Calculated properties

- Zr6MoSb2 [P-62m], wavelength: 633, thickness: 10: PBEsol, from the optical spectrum plasma energy of the free electrons 2.45 eV